Simulation summary

| Compound | Space group | Method | Remark | net magnetic moment μ [μB per atom] |
|---|---|---|---|---|
| Mo3RuB3 | Cmcm, orthorhombic | r2SCAN meta-GGA | the magnetic order is undecided | 0.0 |
| La4Ni3Rh | Pmm2, orthorhombic | MS2 | - | 0.0 |
| Na3YSi2O7 | P63, hexagonal | r2SCAN meta-GGA | - | 0.0 |
| ScNiP | Pnma, orthorhombic | DFT (PBEsol) | - | 0.0 |
| Ce4AsS3 | I4/mmm, tetragonal | DFT (PBEsol) | the magnetic order is undecided | 0.0 |
| TaNb3In2C2 | P3m1, trigonal | r²SCAN+rVV10 | - | 0.0 |
| BaAu5Sn2 | Immm, orthorhombic | r2SCAN meta-GGA | - | 0.0 |
| MgSeO3 | Pnma, orthorhombic | r²SCAN+rVV10 | - | 0.0 |
| Th3Pd12Hg | P4/mmm | r2SCAN meta-GGA | - | 0.0 |
| weberite-type Na2ZnGaF7 | - | r2SCAN meta-GGA | - | 0.0 |
| BaNdInO4 | P21/c, monoclinic | r2SCAN meta-GGA | 4f moments left out | 0.0 |
| LiCuGa2Te4 | I-4, tetragonal | HSE06 hybrid DFT | - | 0.0 |